We ran HSE06 on Ti on Hf's site in HfSiO4 (I41/amd) (charge -2, spin 1, about Cs symmetry, nucleus: O with 1 Si at 1.59 Å, 1 Hf at 2.00 Å and 1 Ti at 2.71 Å, 2.71 Å from the atom with the most spin) and found that its a_iso(¹⁷O) is -15.3 MHz, its anisotropic ¹⁷O hyperfine coupling constant b (A∥ = a + 2b) is -1.51 MHz, its ¹⁷O quadrupole coupling constant is -3.72 MHz, its asymmetry of the EFG tensor is 0.29, its net spin within the atom's Voronoi cell is 0.030 electrons and its atomic s spin population ρ_s (PAW sphere) is 0.003 electrons. We ran DD-PBE0 on HSE06 geometries on Ga on Al's site next to N on O's site in alpha-Al2O3 (R-3c) (charge 0, spin 1/2, about C1 symmetry, nucleus: O with 4 Al at 1.87 to 2.03 Å, 2.69 Å from the atom with the most spin) and found that its a_iso(¹⁷O) is -15.3 MHz, its anisotropic ¹⁷O hyperfine coupling constant b (A∥ = a + 2b) is -6.76 MHz, its ¹⁷O quadrupole coupling constant is 2.41 MHz and its net spin within the atom's Voronoi cell is 0.038 electrons. We ran DD-PBE0 on HSE06 geometries on S on O's site next to Ti on Hf's site in monoclinic HfO2 (P21/c) (charge -1, spin 1/2, on the O site with 3 Hf at a mean 2.08 Å, about C1 symmetry, nucleus: O with 1 Ti at 2.02 Å and 3 Hf at 2.10 to 2.20 Å, 2.02 Å from the atom with the most spin) and found that its a_iso(¹⁷O) is 2.20 MHz, its anisotropic ¹⁷O hyperfine coupling constant b (A∥ = a + 2b) is -2.68 MHz and its net spin within the atom's Voronoi cell is 0.024 electrons. When a Sr–C defect pair (Sr_Hf–C_O) in ordered Hf0.5Zr0.5O2 (Pc, no. 7) (polar orthorhombic phase, Hf and Zr in alternate (001) planes, charge +1, spin 1/2, on the O site with 2 Hf and 2 Zr at a mean 2.19 Å, about C1 symmetry, nucleus: O with 1 C at 1.38 Å, 2 Hf at 2.14 to 2.56 Å and 1 Zr at 2.31 Å, 1.38 Å from the atom with the most spin) is calculated with r2SCAN on HSE06 geometries (remark: this charge is never the stable one; in a test radical the isotropic part was over 25% off the all-electron value), the a_iso(¹⁷O) is -17.6 MHz and the anisotropic ¹⁷O hyperfine coupling constant b (A∥ = a + 2b) is -14.2 MHz. When Ir at the Si position (Ir_Si) in alpha-quartz SiO2 (P3221, no. 154) (charge -1, spin 1, about C2 symmetry, nucleus: O with 1 Si at 1.60 Å and 1 Ir at 1.94 Å, 1.94 Å from the atom with the most spin, mean of 2 alike) is calculated with PBEsol on HSE06 geometries, the a_iso(¹⁷O) is -0.47 MHz, the anisotropic ¹⁷O hyperfine coupling constant b (A∥ = a + 2b) is -7.66 MHz and the net spin within the atom's Voronoi cell is 0.174 electrons. When F on O's site next to Sc on Mg's site in MgO (Fm-3m) (charge +1, spin 1/2, about C2v symmetry, nucleus: O with 6 Mg at 2.08 to 2.15 Å, 3.63 Å from the atom with the most spin, mean of 4 alike) is calculated with PBEsol on HSE06 geometries, the a_iso(¹⁷O) is -15.8 MHz, the anisotropic ¹⁷O hyperfine coupling constant b (A∥ = a + 2b) is -0.23 MHz, the ¹⁷O quadrupole coupling constant is 0.39 MHz and the net spin within the atom's Voronoi cell is 0.004 electrons. We ran HSE06 on a vacancy–Sr defect pair (Vac_O–Sr_Zr) in baddeleyite (ZrO2) (charge -1, spin 1/2, on the O site with 3 Zr at a mean 2.09 Å, about C1 symmetry, nucleus: O with 4 Zr at 2.10 to 2.28 Å, 5.54 Å from the atom with the most spin) and found that its a_iso(¹⁷O) is -7.93 MHz, its anisotropic ¹⁷O hyperfine coupling constant b (A∥ = a + 2b) is -1.48 MHz, its ¹⁷O quadrupole coupling constant is -0.76 MHz, its asymmetry of the EFG tensor is 0.79, its net spin within the atom's Voronoi cell is 0.010 electrons and its atomic s spin population ρ_s (PAW sphere) is 0.001 electrons. We ran DD-PBE0 on HSE06 geometries on Ca on Ga's site next to interstitial Li in beta-Ga2O3 (C2/m) (charge +1, spin 1/2, on the Ga site with 6 O at a mean 2.00 Å, about C1 symmetry, nucleus: O with 3 Ga at 1.86 to 1.95 Å, 2.77 Å from the atom with the most spin) and found that its a_iso(¹⁷O) is -7.58 MHz, its anisotropic ¹⁷O hyperfine coupling constant b (A∥ = a + 2b) is -6.69 MHz, its ¹⁷O quadrupole coupling constant is 6.79 MHz and its net spin within the atom's Voronoi cell is 0.035 electrons. When Os at the Zn position (Os_Zn) in wurtzite ZnO (P63mc, no. 186) (charge +3, spin 1/2, about Cs symmetry, nucleus: O with 3 Zn at 1.97 to 2.00 Å and 1 Os at 2.07 Å, 2.07 Å from the atom with the most spin) is calculated with PBEsol on HSE06 geometries, the a_iso(¹⁷O) is 1.63 MHz, the anisotropic ¹⁷O hyperfine coupling constant b (A∥ = a + 2b) is -2.27 MHz, the ¹⁷O quadrupole coupling constant is -1.91 MHz and the net spin within the atom's Voronoi cell is 0.017 electrons. When Mo at the Ti position (Mo_Ti) in rutile TiO2 (charge -1, spin 3/2, about D2h symmetry, nucleus: O with 3 Ti at 1.93 to 2.02 Å, 3.48 Å from the atom with the most spin, mean of 4 alike) is calculated with r2SCAN on HSE06 geometries (remark: in a test radical the isotropic part was over 25% off the all-electron value), the a_iso(¹⁷O) is -0.24 MHz and the anisotropic ¹⁷O hyperfine coupling constant b (A∥ = a + 2b) is -0.22 MHz.